Calculated properties

Ti2MnB2 (P4/mbm) by r2SCAN → mean Bader charge (Ti) 1.47 e, mean Bader charge (Mn) -0.26 e, mean Bader charge (B) -1.34 e
triclinic C$_{14}$H$_{18}$N$_{12}$O$_{8}$Zn (P$\bar{1}$) by r2SCAN+rVV10 → mean Bader charge (Zn) 1.40 e, mean Bader charge (C) 0.78 e, mean Bader charge (O) -1.26 e, mean Bader charge (N) -0.70 e, mean Bader charge (H) 0.35 e
triclinic PbFeCr$_{2}$F$_{8}$ (P$\bar{1}$) by r2SCAN+U → mean Bader charge (Pb) 1.63 e, mean Bader charge (Fe) 1.62 e, mean Bader charge (Cr) 1.58 e, mean Bader charge (F) -0.80 e
orthorhombic AgAu$_{4}$ (Immm) by r2SCAN → mean Bader charge (Ag) 0.27 e, mean Bader charge (Au) -0.07 e
tetragonal MgRh$_{4}$In$_{3}$ (I4/mmm) by r2SCAN → mean Bader charge (Mg) 1.61 e, mean Bader charge (Rh) -0.87 e, mean Bader charge (In) 0.63 e
Cu3AsS3 (C2/c) by r2SCAN → mean Bader charge (Cu) 0.50 e, mean Bader charge (As) 0.72 e, mean Bader charge (S) -0.74 e
olivine Mn$_{2}$GeS$_{4}$ by r2SCAN → mean Bader charge (Mn) 1.30 e, mean Bader charge (Ge) 1.43 e, mean Bader charge (S) -1.01 e
orthorhombic Nb$_{2}$Mn$_{3}$Pd (Ama2) by r2SCAN → mean Bader charge (Nb) 0.71 e, mean Bader charge (Mn) -0.03 e, mean Bader charge (Pd) -1.33 e